{"compound": "chalcopyrite AgAlS2", "space_group": "I-42d", "system": "Ge substituting for Al, 1 in 8", "method": "r2SCAN", "lattice constant a [Å]": 5.734, "lattice constant c [Å]": 10.44, "mean distance from the doped site to its 4 nearest neighbours [Å]": 2.403, "change in volume per atom [%]": 1.307}
{"compound": "TiSn3S8", "space_group": "R-3m, no. 166", "system": "phosphorus substitutional on sulfur (P_{S}) (next to 2 Sn and 1 Ti), substituted fraction x = 1/16", "method": "PBEsol", "lattice constant a [Å]": 7.325, "lattice constant c [Å]": 17.40, "mean distance from the doped site to its 3 nearest neighbours [Å]": 2.584, "change in volume per atom [%]": 1.514}
{"compound": "ZnSiN2", "space_group": "P3m1, no. 156", "method": "PBE", "lattice constant a [Å]": 3.070, "lattice constant c [Å]": 5.266}
{"compound": "In5P4As", "space_group": "Cm", "method": "r2SCAN", "lattice constant a [Å]": 13.94, "lattice constant b [Å]": 4.205, "lattice constant c [Å]": 10.30}